one Li atom on free-standing monolayer 1H-MoSe2 with one Se vacancy in the upper face; rev-vdW-DF2 on r2SCAN+rVV10 geometries (remark: the same calculation in r2SCAN+rVV10 missed its lab check; the top is a crossing of two electronic states); penetration transition-state energy vs. free atom: 1.39 eV; ΔE_TS for passing through the sheet (ref. adatom on pristine sheet): 2.80 eV
one Ni atom on free-standing monolayer 1H-WSe2 with one W vacancy; r2SCAN+rVV10 (remark: this method missed its lab check; the saddle is unconfirmed); penetration transition-state energy vs. free atom: -6.65 eV; E_TS for penetration vs. bulk Ni: -1.80 eV; ΔE_TS for passing through the sheet (ref. adatom on pristine sheet): -4.05 eV
single Ru atom on freestanding 1T-TiS₂ monolayer with one S vacancy in the top S layer; RPBE on r2SCAN+rVV10 geometries (remark: the same calculation in r2SCAN+rVV10 missed its lab check); penetration transition-state energy vs. free atom: -2.92 eV; ΔE_TS for passing through the sheet (ref. adatom on pristine sheet): 1.49 eV
Ir (single atom) / free-standing pristine hexagonal SiO₂ bilayer; rev-vdW-DF2 on r2SCAN+rVV10 geometries (remark: the same calculation in r2SCAN+rVV10 missed its lab check; the top is a crossing of two electronic states); penetration transition-state energy vs. free atom: 0.03 eV
Rh/h-BN free-standing monolayer with a pentagon-heptagon grain boundary, tilt angle 21.8°, homoelemental N-N bonds (one Rh atom); HSE06+rVV10 on r2SCAN+rVV10 geometries (remark: the same calculation in r2SCAN+rVV10 missed its lab check; the highest hop lies on one face, not in the crossing); penetration transition-state energy vs. free atom: 0.55 eV; ΔE_TS for passing through the sheet (ref. adatom on pristine sheet): 1.50 eV
single Cr atom on free-standing graphene with a C monovacancy whose 3 edge atoms are substituted by N; HSE06+rVV10 on r2SCAN+rVV10 geometries (remark: the same calculation in r2SCAN+rVV10 missed its lab check; the saddle is unconfirmed); penetration transition-state energy vs. free atom: -1.65 eV; ΔE_TS for passing through the sheet (ref. adatom on pristine sheet): -1.39 eV
one hafnium atom on an unsupported, defect-free monolayer of 1H-WS₂; r2SCAN+rVV10 (remark: this method missed its lab check); penetration transition-state energy vs. free atom: 1.10 eV; E_TS for penetration vs. bulk Hf: 7.79 eV
single Cr atom on unsupported 1H-phase MoSe₂ monolayer with a pore left by removing one Mo and its full shell of six Se; r2SCAN+rVV10 (remark: this method missed its lab check; the empty opening is metastable); penetration transition-state energy vs. free atom: -4.27 eV; E_TS for penetration vs. bulk Cr: -0.53 eV; ΔE_TS for passing through the sheet (ref. adatom on pristine sheet): -3.12 eV